Computed values

crystal, case, method, remark, zero-point energy change on sublimation [kJ mol⁻¹]
sublimation 1/2 Ti2(C6H15NSi)2(NMe2)4(s) → TiC10H27N3Si(g) (C6H15NSi has SMILES CC(C)(C)[Si](C)(C)[N-2]), "crystal of discrete molecules packed in P21/c, 2 f.u. in the primitive cell", rev-vdW-DF2, this method missed its lab check on differences between like compounds, -4.2
"solid Ag(C8H23Si3)(C11H20N2) (C8H23Si3 has SMILES CC[Si-]([Si](C)(C)C)[Si](C)(C)C, C11H20N2 has SMILES CC(C)(C)n1[c-][n+](C(C)(C)C)cc1)", "crystal of discrete molecules packed in P-1, 2 f.u. in the primitive cell", rev-vdW-DF2, this method missed its lab check on differences between like compounds, -3.8
solid Zn(Et)2, "crystal of discrete molecules packed in I41md, 2 f.u. in the primitive cell", rev-vdW-DF2, this method missed its lab check on differences between like compounds, -3.3
solid Nb(C2H6Se)Cl5 (C2H6Se has SMILES C[Se]C), "molecular crystal, space group Cmc21, 2 formula units per primitive cell", rev-vdW-DF2, this method missed its lab check on differences between like compounds, -1.8